Computed values

- Tl4HgI6 (P4/mnc): r2SCAN+rVV10 mean onsite force constant of the thallium atoms 20 N/m, mean onsite force constant of the mercury atoms 71 N/m, mean onsite force constant of the iodine atoms 39 N/m
- NiTe2 (Pa-3): r²SCAN mean onsite force constant of the nickel atoms 77 N/m, mean onsite force constant of the tellurium atoms 99 N/m
- NaPr2(SO4)2F3 (C2/c): r²SCAN mean onsite force constant of the sodium atoms 36 N/m, mean onsite force constant of the praseodymium atoms 211 N/m, mean onsite force constant of the sulfur atoms 1251 N/m, mean onsite force constant of the oxygen atoms 368 N/m, mean onsite force constant of the fluorine atoms 102 N/m
- Cs2AgVS4 (Fddd): r2SCAN+rVV10 mean onsite force constant of the cesium atoms 30 N/m, mean onsite force constant of the silver atoms 71 N/m, mean onsite force constant of the vanadium atoms 380 N/m, mean onsite force constant of the sulfur atoms 128 N/m
- SrGeOSe2 (P2_12_12_1): r²SCAN mean onsite force constant of the strontium atoms 64 N/m, mean onsite force constant of the germanium atoms 366 N/m, mean onsite force constant of the oxygen atoms 256 N/m, mean onsite force constant of the selenium atoms 106 N/m
- TaVO4 (I4_1md): r2SCAN+U mean onsite force constant of the tantalum atoms 419 N/m, mean onsite force constant of the vanadium atoms 291 N/m, mean onsite force constant of the oxygen atoms 221 N/m
- Al2(SeO4)3 (R-3): r²SCAN mean onsite force constant of the aluminum atoms 280 N/m, mean onsite force constant of the selenium atoms 1001 N/m, mean onsite force constant of the oxygen atoms 308 N/m
- InGaSeS (P-3m1): r2SCAN+rVV10 mean onsite force constant of the indium atoms 154 N/m, mean onsite force constant of the gallium atoms 140 N/m, mean onsite force constant of the selenium atoms 123 N/m, mean onsite force constant of the sulfur atoms 133 N/m
- MnAsSe4 (C2/m): r2SCAN+rVV10 mean onsite force constant of the manganese atoms 177 N/m, mean onsite force constant of the arsenic atoms 116 N/m, mean onsite force constant of the selenium atoms 102 N/m
- AgCu4F7 (Imm2): r²SCAN mean onsite force constant of the silver atoms 32 N/m, mean onsite force constant of the copper atoms 199 N/m, mean onsite force constant of the fluorine atoms 106 N/m
- Tb(SeO3)Cl (Pnma): r²SCAN mean onsite force constant of the terbium atoms 217 N/m, mean onsite force constant of the selenium atoms 548 N/m, mean onsite force constant of the chlorine atoms 55 N/m, mean onsite force constant of the oxygen atoms 237 N/m
- SrMn4O8 (C2/m): r2SCAN+U mean onsite force constant of the strontium atoms 96 N/m, mean onsite force constant of the manganese atoms 401 N/m, mean onsite force constant of the oxygen atoms 220 N/m
- Cu3CrO6 (R-3): r²SCAN mean onsite force constant of the copper atoms 238 N/m, mean onsite force constant of the chromium atoms 220 N/m, mean onsite force constant of the oxygen atoms 175 N/m
- cubic BaSnO3 (Pm-3m): r²SCAN mean onsite force constant of the barium atoms 113 N/m, mean onsite force constant of the tin atoms 405 N/m, mean onsite force constant of the oxygen atoms 167 N/m
- V2OF5 (P1): r2SCAN+U mean onsite force constant of the vanadium atoms 421 N/m, mean onsite force constant of the oxygen atoms 238 N/m, mean onsite force constant of the fluorine atoms 127 N/m
- CaCo2P2 (I4/mmm): r²SCAN mean onsite force constant of the calcium atoms 106 N/m, mean onsite force constant of the cobalt atoms 181 N/m, mean onsite force constant of the phosphorus atoms 189 N/m
- 1H-CaAlSi: r²SCAN mean onsite force constant of the calcium atoms 63 N/m, mean onsite force constant of the aluminum atoms 133 N/m, mean onsite force constant of the silicon atoms 134 N/m
- SrCaMgSbP (Cmc2_1): r2SCAN+rVV10 mean onsite force constant of the strontium atoms 67 N/m, mean onsite force constant of the calcium atoms 75 N/m, mean onsite force constant of the magnesium atoms 86 N/m, mean onsite force constant of the antimony atoms 93 N/m, mean onsite force constant of the phosphorus atoms 98 N/m
- ThSiO4 (I41/amd): r²SCAN mean onsite force constant of the thorium atoms 324 N/m, mean onsite force constant of the silicon atoms 701 N/m, mean onsite force constant of the oxygen atoms 266 N/m
- Zr4N3 (C2/m): r²SCAN mean onsite force constant of the zirconium atoms 227 N/m, mean onsite force constant of the nitrogen atoms 193 N/m
- SrMg (Pm-3m): r²SCAN mean onsite force constant of the strontium atoms 42 N/m, mean onsite force constant of the magnesium atoms 28 N/m
- Sm2Tc2O7 (Fd-3m): r²SCAN mean onsite force constant of the samarium atoms 203 N/m, mean onsite force constant of the technetium atoms 427 N/m, mean onsite force constant of the oxygen atoms 197 N/m
- ZnB2O4 (C2/c): r²SCAN mean onsite force constant of the zinc atoms 146 N/m, mean onsite force constant of the boron atoms 505 N/m, mean onsite force constant of the oxygen atoms 386 N/m
- CuScOS (R-3m): r²SCAN mean onsite force constant of the copper atoms 69 N/m, mean onsite force constant of the scandium atoms 177 N/m, mean onsite force constant of the oxygen atoms 173 N/m, mean onsite force constant of the sulfur atoms 137 N/m